{"compound": "HfW₂O₈", "space_group": "P3̄m1", "system": "+1% biaxial strain in the (0001) plane", "method": "r2SCAN+D3(BJ)", "theoretical direct band gap [eV]": 4.130}
{"compound": "Cd₂HgS₂Te", "space_group": "Cm", "method": "HSE06 hybrid DFT", "theoretical direct band gap [eV]": 0.979}